formula; space group; case; theory; formation energy E_f [eV]
Ga₃PAs₂; No. 156; neutral arsenic vacancy defect (v_{As}) (site 1 of 2), 24-atom supercell, referenced to the pure elements; MACE-MPA-0+D3(BJ) (machine-learned potential); 2.64